Calculated properties

r²SCAN on r²SCAN+rVV10 geometries run on a-InGaZnO4 (6.9 OH/nm²), F atom (in F4Mo; bonded to Mo; accepting an H bond from O; one of 2 alike) of the adsorbed product of the step O-H* + O-MoF5* → (O)2MoF4* + HF (earlier: MoF6 binds at O-H and loses F as HF), θ = 0.86 nm⁻² (remark: one small patch, and a learned potential made the glass; the surface is metastable, as it has a lower form; the product may have lower forms) finished: Bader atomic charge q(F) in the electronic ground state = -0.67 e, max–min spread in initial-state F 1s chemical shifts among like atoms = 0.56 eV
r²SCAN on r²SCAN+rVV10 geometries run on OH- and H-passivated Ge(100)-2×1 (one of each per dimer, OH lining one side of the row and H the other), F atom (in ClF, which has no bond to the surface; bonded to Cl; accepting an H bond from O) of reacted ClF3 (split into ClF (with no bond to the surface) and 2 × F (on Ge)), θ = 0.78 nm⁻² (remark: other products may be lower) finished: Bader atomic charge q(F) in the electronic ground state = -0.45 e
r²SCAN on r²SCAN+rVV10 geometries run on (0001) face of beta-Si3N4 with surface densities of 6.0 nm⁻² F and 6.0 nm⁻² NH, surface F atom (bonded to Zr of the adsorbate; accepting 3 H bonds from N; 0.4 Å above the adsorbate-free surface's top heavy atom) beside reacted Zr(NMe2)4 (split into C6H18FN3Zr (with F from the slab, with no bond to the surface) and C2H6N (on Si)), θ = 0.67 nm⁻² (remark: other products may be lower) finished: Bader atomic charge q(F) in the electronic ground state = -0.76 e, final-state Bader charge of F, including the core-hole charge = -0.01 e
DFT (r2SCAN) run on Ti2AlN (space group P63/mmc, #194), F hopping between interstitial positions, (001) in-plane diffusion, highest-lying saddle configuration, fluorine neighboured by 3 Al and 1 Ti finished: partial charge on fluorine from Bader analysis = -1.05 e, fluorine atomic volume V from Bader partitioning = 10.2 Å³
r²SCAN on r²SCAN+rVV10 geometries run on bare hexagonal La2O3(0001) surface, F atom (bonded to Mo, and to La of the surface) of intact adsorbed MoF6, θ = 0.83 nm⁻² (remark: partly dissociated, with a bond stretched by over 18%; at best metastable, as a reacted form is lower; a bond of the surface opens; a little less sure, as it converged slowly) finished: final-state Bader charge of F, including the core-hole charge = 0.03 e, extra electrons in the adsorbate's Bader volumes with the core hole relative to the ground state (overestimate of charge transfer) = 0.24
r²SCAN on r²SCAN+rVV10 geometries run on Si(111), with one Cl on each top Si atom, F atom (bonded to Si of the surface; F-surface Si 1.60 Å) of reacted ClF3 (split into Cl (on Si), 2 × F (on Si) and Cl2FSi (with Cl2Si from the slab, with no bond to the surface)), coverage 0.87 per nm² (remark: other products may be lower) finished: Bader atomic charge q(F) in the electronic ground state = -0.85 e, final-state Bader charge of F, including the core-hole charge = -0.05 e, extra electrons in the adsorbate's Bader volumes with the core hole relative to the ground state (overestimate of charge transfer) = 0.23
r²SCAN on r²SCAN+rVV10 geometries run on monoclinic HfO2 (-111) surface after fluorination (18.3 × 10¹⁴ F atoms/cm²), surface F atom (bonded to Hf; 0.5 Å below the adsorbate-free surface's top heavy atom) beside intact adsorbed SiH3(NiPr2), θ = 0.76 nm⁻² (remark: the surface is metastable, as it has a lower form; a bond of the surface opens) finished: Bader atomic charge q(F) in the electronic ground state = -0.69 e, final-state Bader charge of F, including the core-hole charge = 0.04 e
r²SCAN on r²SCAN+rVV10 geometries run on bare MgO(100), F atom (bonded to Mo; one of 2 alike) of intact adsorbed MoF6, coverage 0.71 per nm² (remark: a bond of the surface opens; less sure, as electrons probably drifted into a level that the hole pulls down) finished: final-state Bader charge of F, including the core-hole charge = 0.05 e, extra electrons in the adsorbate's Bader volumes with the core hole relative to the ground state (overestimate of charge transfer) = 0.54
r²SCAN on r²SCAN+rVV10 geometries run on F/AlN(0001) at θ = 0.75 F per surface Al, surface F atom (bonded to Al, and to W of the adsorbate; level with the adsorbate-free surface's top heavy atom) beside intact adsorbed WF6, θ = 1.00 nm⁻² (remark: the slab has an unscreened polarization field; a bond of the surface opens) finished: Bader atomic charge q(F) in the electronic ground state = -0.78 e, final-state Bader charge of F, including the core-hole charge = -0.04 e
r²SCAN on r²SCAN+rVV10 geometries run on wurtzite ZnO(10-10) bearing 11.9 F per nm² after fluorination, F atom (bonded to 3 Zn of the surface) of reacted HF (split into F (on Zn) and H (on O)), θ = 0.75 nm⁻² (remark: the surface is metastable, as it has a lower form; other products may be lower) finished: Bader atomic charge q(F) in the electronic ground state = -0.77 e, final-state Bader charge of F, including the core-hole charge = -0.04 e, extra electrons in the adsorbate's Bader volumes with the core hole relative to the ground state (overestimate of charge transfer) = 0.28
DFT (r2SCAN) run on Ti2AlC (space group P63/mmc, #194), fluorine trapped by the carbon vacancy, F coordinated by 6 Ti finished: partial charge on fluorine from Bader analysis = -0.89 e, fluorine atomic volume V from Bader partitioning = 9.3 Å³
r²SCAN on r²SCAN+rVV10 geometries run on 0.5 ML O(3-fold hollow)/Mo(110)-(2×1), F atom (bonded to 3 Mo of the surface; one of 2 alike) of reacted ClF3 (split into Cl (on Mo) and 3 × F (on Mo)), θ = 0.89 nm⁻² (remark: other products may be lower) finished: Bader atomic charge q(F) in the electronic ground state = -0.71 e, final-state Bader charge of F, including the core-hole charge = -0.06 e, extra electrons in the adsorbate's Bader volumes with the core hole relative to the ground state (overestimate of charge transfer) = 0.40, max–min spread in initial-state F 1s chemical shifts among like atoms = 0.26 eV
DFT (r2SCAN) run on α-tin monoxide (space group P4/nmm, #129), F_O-In_Sn pair, charge 0, atom: F with 3 Sn at 2.32 to 2.36 Å, 1 In at 2.51 Å and 4 O at 2.62 to 2.71 Å, part of the defect finished: ground-state q_Bader(F) = -0.84 e
DFT (r2SCAN) run on HfSiO4 (space group I41/amd), F on O's site next to Y on Hf's site, charge 0, atom: F with 1 Si at 1.66 Å, 1 Y at 2.32 Å and 1 Hf at 2.47 Å, part of the defect finished: ground-state q_Bader(F) = -0.87 e
r²SCAN on r²SCAN+rVV10 geometries run on a-SiO2 (4.1 OH/nm²), F atom (in F2Ge; bonded to Ge; one of 2 alike) of the adsorbed product of the step O-H* + O-GeF3* → (O)2GeF2* + HF (earlier: GeF4 binds at O-H and loses F as HF), θ = 0.69 nm⁻² (remark: one small patch, and a learned potential made the glass; the surface is metastable, as it has a lower form; the product may have lower forms) finished: Bader atomic charge q(F) in the electronic ground state = -0.67 e, final-state Bader charge of F, including the core-hole charge = 0.07 e, extra electrons in the adsorbate's Bader volumes with the core hole relative to the ground state (overestimate of charge transfer) = 0.27, max–min spread in initial-state F 1s chemical shifts among like atoms = 0.18 eV
DFT (r2SCAN) run on WSi2 (space group I4/mmm), F trapped at a vacancy of Si, F next to 1 W and 4 Si finished: partial charge on fluorine from Bader analysis = -0.79 e, fluorine atomic volume V from Bader partitioning = 9.4 Å³
DFT (r2SCAN) run on 4H-silicon carbide (space group P63mc, #186), F_C-Ge_Si pair, 4H polytype, charge +1, on the C site with 4 Si at 1.89 Å and the Si site with 4 C at 1.89 to 1.90 Å, atom: F with 2 Si at 1.79 to 1.80 Å, part of the defect finished: ground-state q_Bader(F) = -0.99 e